| Crystal | Space group | System | Method | Remark | Result |
|---|---|---|---|---|---|
| trigonal MgTlBiCl6 | #149 | - | rVV10+SOC | doubtful: it relaxed to a cell whose proportions differ from the given one's by over 8% | single-crystal elastic constant C13 16.08 GPa; single-crystal elastic constant C33 18.56 GPa; single-crystal elastic constant C44 8.94 GPa; νH 0.359; longitudinal acoustic velocity (polycrystalline average) 2.756 km s⁻¹; vt (polycrystal) 1.293 km s⁻¹ |
| MgZnTe2 | P-4m2 | +1.5% biaxial strain in the (100) plane, other dimensions held | AM05 | - | computed minimum direct band gap 1.508 eV |
| monoclinic Hg3Zn3SeS3Te2 | #8 | - | r²SCAN | - | formation energy from the elements -0.46 eV atom⁻¹ |
| tetragonal ScCdPt2In2 | #115 | - | GGA-PBEsol | - | incompressibility 104 GPa |
| trigonal Lu3As2S | #164 | keeping the Sc3As2S lattice | LDA | - | electronic density of states near the Fermi level (within about 0.2 eV) 0.215 states/eV per atom |
| Rb2AgInBr4 | P2/m | - | GGA-PBEsol | - | vt (polycrystal) 1.196 km s⁻¹; Debye temperature derived from elastic moduli 123.7 K |
| cubic SnS2 | #227 | +5.4% shear, axes [001] and [110] | MACE-MPA-0 (machine-learned potential) | - | E(ε) − E(0) 7.385 meV per atom; shear stress τ 1.843 GPa |
| rhombohedral CaHOF | #160 | +0.8% equibiaxial strain in (0001) | vdW-DF3-opt2 | without LO-TO splitting | highest Γ-point phonon frequency 3482 cm⁻¹ |
| monoclinic CaLaAlGaSi2 | #12 | - | PET-OMAD-S (machine-learned potential) | - | vt (polycrystal) 3.030 km s⁻¹; Debye temperature derived from elastic moduli 358.6 K |
| cubic LiTiPdGa | #216 | - | AM05 | - | direction-averaged hole mass mh (harmonic mean) 1.028 m0 |
| SiGeO4 | Pnc2 | - | DD-RSH-CAM | - | computed energy band gap 7.34 eV |
| cubic IrPt3Si8 | #221 | - | MS-B86bl | - | formation energy from the elements -0.48 eV atom⁻¹ |